Calculated properties

titanium indium nitride Ti2InN [#129] | r2SCAN | root-mean-square band velocity at E_F 2.60 10⁵ m/s | plasma frequency along the a axis 2.18 eV | ħω_p,b 2.18 eV | ω_p (E ∥ c) 2.29 eV | maximum-to-minimum plasma frequency ratio 1.05
La2HPO2 [Cmcm] | r²SCAN+D4 | density 5.33 g/cm3 | ΔE vs. competing phases 16 meV atom⁻¹
potassium lead thorium fluoride K2Pb3ThF12 [#174], element: F | PET-MAD, harmonic, on a structure that the potential relaxed and DFT didn't | minimum optical mode frequency at Γ from a machine-learning force field (MLFF, imaginary modes negative) 30 cm⁻¹ | ω_max(Γ) (MLIP, no LO-TO splitting) 447 cm⁻¹ | lowest vibrational wavenumber among modes that double the unit cell (machine-learned force field, negative when imaginary) 27 cm⁻¹ | frequency of the most unstable phonon mode with a machine-learned interatomic potential (negative, or 0 if all modes are stable) 0 cm⁻¹ | phonon ω_max (MLIP) 455 cm⁻¹ | mean phonon frequency ⟨ω⟩ (MLIP) 183 cm⁻¹
hexagonal HfB2, spin-orbit: if heavy | the Boltzmann equation for a metal (on r²SCAN's electron-phonon coupling, with PBEsol's spin-orbit correction) | electron-phonon resistivity ρ_e-ph at T = 300 K 5.52 μΩ-cm | lowest principal value of ρ_e-ph at 300 K from r2SCAN with any correction for spin-orbit interaction 5.22 μΩ-cm | maximum-to-minimum directional resistivity ratio from r2SCAN with any spin-orbit coupling correction 1.19 | electron MFP at 300 K (r²SCAN, incl. SOC correction if any) 43.4 nm | electron Drude lifetime τ_D at T = 300 K from r2SCAN, with spin–orbit correction if any 41.4 fs | line resistivity at 8 nm linewidth and 300 K (square cross-section, r2SCAN with any spin-orbit coupling correction) 28.2 μΩ-cm; vs lab value: resistivity 10 μΩ cm
Ga4SiS4 [#82], wavelength: 248 | HSE06 with independent particles | HSE06 absorption coefficient at 248 nm 70.90 per μm | independent-particle optical dielectric constant from the HSE06 band structure 6.28 | Abbe number ν_d calculated with HSE06 bands 11.1
SrMgZnTeO6 [P-3], temperature: 300 | Boltzmann equation in PET-MAD, on a structure that the potential relaxed and DFT didn't | Tr(κ_L)/3 at 300 K (BTE, ML interatomic potential) 3.15 W/(m K) | κ_L along the highest-κ_L direction (BTE, MLIP, 300 K) 3.68 W/(m K) | lowest principal lattice thermal conductivity (LTC) at 300 K from a phonon BTE calculation with a machine learning potential (MLP) 2.10 W/(m K) | κ_ph anisotropy ratio (max/min, 300 K, MLFF + BTE) 1.75 | MLIP-BTE average κ_lat at 300 K with no isotope scattering 3.19 W/(m K) | mean ratio of phonon linewidth to phonon frequency at 300 K from the Boltzmann equation with MLIP force constants 2.96 %
Sr2Te5Cl2 [#14] | r²SCAN, for the best-conducting or the mean polarisation (remark: above a zero of ε1 at 4.69 eV that is too damped to count) | lowest plasmon energy (best-conducting or mean polarization) 12.54 eV
hafnium oxide HfO2 [#29], (100) surface plane | r2SCAN | surface formation energy 1.7 J/m^2
Nb-W compound Nb3W [#71], (001) surface plane | r2SCAN | surface formation energy 2.5 J/m^2
ZrTe2Se(102) [#11] | r²SCAN+D4 | surface formation energy 0.2 J/m^2
CdInPS [#31], temperature: 300 | HSE06 | κ_L along the highest-κ_L direction (BTE, HSE06, 300 K) 18.99 W/(m K) | isotopically pure mean κ_L at 300 K (HSE06, BTE) 17.80 W/(m K) | four-phonon scattering fraction for heat-carrying phonons at 300 K (BTE, HSE06) 20.3 % | mean free path above which phonons carry half of the heat at 300 K (Boltzmann transport, HSE06) 288.8 nm | aa component of the lattice thermal conductivity tensor at 300 K (phonon Boltzmann equation, DFT-HSE06) 18.99 W/(m K) | lattice thermal conductivity along the b axis at 300 K from the Boltzmann transport equation with HSE06 15.00 W/(m K)
PaMnCSb [#129], temperature: 300 | r2SCAN (remark: without scattering by spins) | highest principal lattice thermal conductivity (LTC) at 300 K from an r2SCAN phonon BTE calculation 10.06 W/(m K) | average lattice thermal conductivity κ_L at 300 K without isotope scattering (Boltzmann transport equation, r2SCAN) 7.45 W/(m K) | BTE-calculated LTC along the a axis at 300 K using r2SCAN 10.06 W/(m K) | component of the lattice thermal conductivity tensor along b at 300 K (DFT-r2SCAN, BTE) 10.06 W/(m K) | lattice thermal conductivity κ_L in the c direction at 300 K from the phonon BTE with the r2SCAN functional 2.08 W/(m K)
CdGe2I6 [#148] | HSE06 | calculated bandgap energy 2.8 eV
Sc3ZnAl7Ge [Cmcm] | r2SCAN | B_0 92 GPa
bismuth chromium oxide BiCrO3 [#2] | r²SCAN+U | heat of formation -1.9 eV atom⁻¹
Ca3Sc2Ta2Mo3O20 [#15] | HSE06 | net magnetic moment μ 0.0 Bohr magnetons per atom
cesium indium gallium antimonide Cs3In2GaSb12 [#5] | r2SCAN | modulus of rigidity (G) 10 GPa | elastic modulus (E) 24 GPa
sodium scandium titanium oxide NaScTi15O32 [#25] | B3LYP | calculated bandgap energy 4.9 eV
strontium nickel oxide Sr3Ni2O6 [#167], temperature: 300 | r²SCAN+U | relative weight of four-phonon processes in the scattering of heat-conducting phonons at 300 K (r2SCAN+U Boltzmann transport) 4.8 % | mean free path at which the normalized cumulative κ_ph reaches 0.5 at 300 K in r²SCAN+U BTE calculations 35.9 nm
Zr-Nb compound ZrNb2 [#227] | r²SCAN+D4 | heat of formation 0.1 eV atom⁻¹
Ni3P2 [C2/m] | r2SCAN | net magnetic moment μ 0.0 Bohr magnetons per atom
calcium tantalum oxide CaTa2O6 [#162] | PBE0 | calculated bandgap energy 6.7 eV; vs lab value: CaTa2O6 (phase not stated): band gap 4.0 eV
Sc3SiB5 [R32] | r²SCAN+rVV10 | calculated bandgap energy 0.0 eV
rhenium boride ReB3 [#194], (10-12) surface plane | r2SCAN | surface formation energy 1.7 J/m^2
scandium oxide ScO2 [#12] | r2SCAN | volume per atom 11 Å³ per atom
Y2ZrO5 [Cmcm] | HSE06 | calculated smallest valence-to-conduction band separation at the same k-point 5.95 eV | calculated E_gap with SO coupling 5.85 eV
calcium carbide CaC6 [#194] | r2SCAN | net magnetic moment μ 0.0 Bohr magnetons per atom
delta-WN [P-6m2], (10-12) surface | r2SCAN | surface formation energy 1.3 J/m^2
Sc2ZrNb2Sn2H8(104) [#123] | r2SCAN | surface formation energy 1.0 J/m^2
Cs2Rb4Mn2O5 [P42/mnm] | r²SCAN+U | maximum local magnetic moment 3.73 μB | saturation magnetization 0.00 T | energy of the lowest non-ferromagnetic order relative to the ferromagnetic state -39 meV per magnetic atom
LaWN3 [R3c] | r²SCANh | low-frequency dielectric constant 71
HfZrAsTe [R3m], spin-orbit: if heavy | the Boltzmann equation for a metal (on r²SCAN's electron-phonon coupling, with PBEsol's spin-orbit correction) | intrinsic (phonon-limited) resistivity ρ_e-ph at T = 300 K (r²SCAN plus SOC correction, if any) 49.14 μΩ-cm | lowest principal value of ρ_e-ph at 300 K from r2SCAN with any correction for spin-orbit interaction 41.00 μΩ-cm | maximum-to-minimum directional resistivity ratio from r2SCAN with any spin-orbit coupling correction 1.33 | electron MFP at 300 K (r²SCAN, incl. SOC correction if any) 3.1 nm | τ_Drude(300 K) 5.3 fs | line resistivity at 8 nm linewidth and 300 K (square cross-section, r2SCAN with any spin-orbit coupling correction) 53.7 μΩ-cm